DFT results

PdNi2Ge2Si (space group P4mm); DFT-HSE06; elastic constant C33 271.6 GPa; elastic constant C44 48.24 GPa; VRH Poisson's ratio 0.352; longitudinal wave speed cL in a polycrystal 5.117 km/s; polycrystalline transverse sound velocity 2.443 km/s; Debye temperature from elastic constants 340.5 K
FeIn2S4 (iron indium sulfide) (space group I-42m, no. 121), (101)-oriented surface, 14.8 Å thin film; DFT-r2SCAN; E_vac − E_CBM 5.14 eV
Pd2NiZn (space group Fm-3m, no. 225), neutral Zn monovacancy (V_{Zn}), calculated in a cell of 32 atoms; PBEsol+DMFT; largest long-lived d-shell local moment in the paramagnetic state 0.898 Bohr magnetons; largest instantaneous d-electron local moment 1.040 Bohr magnetons
BaIrP (space group P213, no. 198), substitutional B on the P site (B_{P}), 1 out of 8; r²SCAN+SOC; N(E) within ~0.4 eV of EF 0.434 states/eV per atom
LaRhPdSbAs, (100) surface slab, roughly 9 angstroms thick, using the ordered phase's crystallographic axes, outermost rhodium atoms replaced by iridium; WC; work function 4.15 eV
(001)-oriented YVO3 surface (space group Pnma, no. 62), 5.2 Å thin film; PET-OMat-S (machine-learned potential); surface formation energy 1.34 J/m²
PdFeTe2 (space group P-3m1, no. 164); DFT (LDA); N(E) within ~0.2 eV of EF 1.348 states/eV per atom; average band velocity magnitude at EF 2.604 10⁵ m/s; spin polarisation of the electronic states near the Fermi level -56.14 %; largest local magnetic moment (spin contribution) 2.552 Bohr magnetons
Pd3In7 (space group Im-3m), Ta substituting for In (7-fold site), 1 in 28; DFT-HSE06; N(E) within ~0.4 eV of EF 0.239 states/eV per atom
Au2Cu2Sn3Bi (space group P3m1), (11-20) surface, 10.7 Å film; DFT-r2SCAN; work function 4.37 eV
YPt6Ga (space group P4/mmm, no. 123), neutral Pt monovacancy (V_{Pt}) (next to 8 Pt and 4 Y), calculated in a cell of 32 atoms; DFT-HSE06; N(E) within ~0.4 eV of EF 0.488 states/eV per atom
Y3Cu2 (space group Cmmm), (100) surface, 8.9 Å film; MS0 (remark: doubtful: it includes the strain energy of another functional's geometry); surface formation energy 1.18 J/m²
B19 MoRh (space group Pmma), (001) surface, 4.8 Å film; DFT-PBEsol; work function 5.22 eV
NbWMo (space group C2/m), (110) surface, 7.8 Å film; WC; N(E) within ~0.2 eV of EF 0.925 states/eV per atom
Na3Ba3AsSb2, (10-10) surface slab, roughly 7 angstroms thick, using the ordered phase's crystallographic axes, outermost barium atoms replaced by strontium; DFT-HSE06; calculated Eg (direct) 0.590 eV
SnLa2PbO6 (space group R3, no. 146); MACE-MPA-0+D3(BJ) (machine-learned potential); formation energy -2.63 eV per atom
Hf5Ru4Zn (space group P4/mmm), (110) surface, 9.1 Å film; r²SCAN+SOC; work function 4.41 eV